Computed values

| formula | symmetry | case | functional | remark | result |
|---|---|---|---|---|---|
| GaIn5Sb6 | Cm | - | AM05 | - | average volume per atom 34 Å³/atom |
| Sn2GeCSi4O16 | C2 | - | revTPSS | - | computed energy band gap 3.3 eV |
| HgCdSeTe | P3m1 | (11-20)-oriented surface, film thickness 4.6 Å | DFT (PBE) | - | specific surface energy 0.1 J/m² |
| Co2InNa3O6 | C2/m | - | HSE06 hybrid DFT | doubtful: it includes the strain energy of another functional's geometry | ΔE_mix vs. R-3m NaCoO2 and R-3m NaInO2 63.26 meV per atom |